DFT results

formula  method  remark  mass density [g/cm³]  Young's modulus E [GPa]  average coordination number of the cations  mean nearest-neighbour bond distance [Å]  ΔE$_{f}$ [eV atom⁻¹]
amorphous Ti45Te55 oxide  r²SCAN+rVV10  a learned potential made the glass  4.894  63.8  4.63  1.931  -2.08